## Y$_{2}$Au$_{2}$Ga (space group Cmmm)
DFT-LDA results
E$_{form}$: -0.8 eV per atom

## Lu$_{2}$AgC (space group R$\bar{3}$m)
WC results
remark: doubtful: it includes the strain energy of another functional's geometry
E$_{form}$: -0.3 eV per atom

## CaZn$_{3}$S$_{2}$Se$_{2}$ (space group R3m)
MACE-MPA-0+D3(BJ) (machine-learned potential) results
E$_{form}$: -1.0 eV per atom

## Mg$_{4}$SSe$_{3}$ (space group Pmmm)
DFT-LDA results
remark: doubtful: it includes the strain energy of another functional's geometry
E$_{form}$: -1.3 eV per atom

## Ca$_{6}$Se$_{3}$Te$_{2}$S (space group C2/m)
DFT (PBEsol) results
E$_{form}$: -1.9 eV per atom

## Ti2TaW3 (space group Cmmm)
vdW-DF-C09 results
E$_{form}$: 0.0 eV per atom

## Cs2SeS2 (space group Cmc21)
r2SCAN meta-GGA results
E$_{form}$: -1.0 eV per atom

## Ba$_{2}$AlAu (space group Amm2)
DFT (PBEsol) results
E$_{form}$: -0.4 eV per atom

## NiPtAl$_{2}$ (space group Fm$\bar{3}$m)
HSE06 hybrid DFT results
E$_{form}$: -0.9 eV per atom

## Ca$_{3}$InO (space group Pm$\bar{3}$m)
DFT-LDA results
E$_{form}$: -1.6 eV per atom

## Sn$_{3}$Ge$_{5}$ (space group Pmm2)
r2SCAN meta-GGA results
E$_{form}$: 0.1 eV per atom

## Ti$_{4}$Si$_{3}$GeS$_{4}$ (space group I$\bar{4}$2m)
HSE06 hybrid DFT results
remark: doubtful: it includes the strain energy of another functional's geometry
E$_{form}$: -1.0 eV per atom

## InGaAlBAsN$_{3}$ (space group P1)
optB88-vdW results
remark: doubtful: it includes the strain energy of another functional's geometry
E$_{form}$: -0.4 eV per atom

## La2Ni8SiGe (space group Immm)
r2SCAN meta-GGA results
E$_{form}$: -0.5 eV per atom

## kesterite-type MgCu$_{2}$SnSe$_{4}$
MS1 results
E$_{form}$: -0.5 eV per atom

## Pt3Tl (space group Pm-3m)
RPA@r2SCAN results
E$_{form}$: -0.1 eV per atom

## Ca$_{2}$AuP (space group Fm$\bar{3}$m)
vdW-DF3-opt2 results
E$_{form}$: -1.0 eV per atom

## Pt$_{2}$CuAl$_{5}$ (space group Pm)
optB88-vdW results
remark: doubtful: it includes the strain energy of another functional's geometry
E$_{form}$: -0.5 eV per atom

## Co4Sb4TeSe3 (space group R3)
MS2 results
remark: doubtful: it includes the strain energy of another functional's geometry
E$_{form}$: -0.4 eV per atom

## Cs$_{2}$ZrBr$_{3}$Cl$_{3}$ (space group P1)
WC results
remark: doubtful: it includes the strain energy of another functional's geometry
E$_{form}$: -1.9 eV per atom

## K$_{2}$BaCd$_{2}$O$_{4}$ (space group C2/m)
MS1 results
E$_{form}$: -1.5 eV per atom

## YPtAs (space group P6$_{3}$mc)
MACE-MPA-0 (machine-learned potential) results
E$_{form}$: -1.2 eV per atom

## HgZnSSe (space group Pmm2)
PET-OMat-S (machine-learned potential) results
E$_{form}$: -0.4 eV per atom

## Bi$_{12}$SnO$_{20}$ (space group I23)
HSE06 hybrid DFT results
E$_{form}$: -1.1 eV per atom

## Ti$_{3}$WAl$_{2}$ (space group P4/mmm)
r2SCAN meta-GGA results
E$_{form}$: -0.3 eV per atom

## NiCu$_{2}$ (space group C2/m)
r2SCAN meta-GGA results
E$_{form}$: 0.0 eV per atom

## YGeS (space group P4/nmm)
HSE06 hybrid DFT results
E$_{form}$: -1.5 eV per atom

## TiRe$_{3}$S$_{6}$Te$_{2}$ (space group P3m1)
HSE06+D3(BJ) results
remark: doubtful
E$_{form}$: -0.5 eV per atom

## RhAl3 (space group Pm-3m)
PET-OMat-S (machine-learned potential) results
E$_{form}$: -0.5 eV per atom

## In4AlPAs4 (space group R3m)
DFT (PBEsol) results
E$_{form}$: -0.2 eV per atom

## Cu$_{8}$PdPt (space group P4/m)
r2SCAN+SOC results
E$_{form}$: -0.1 eV per atom

## TiVPd$_{8}$ (space group P4/m)
r2SCAN meta-GGA results
E$_{form}$: -0.4 eV per atom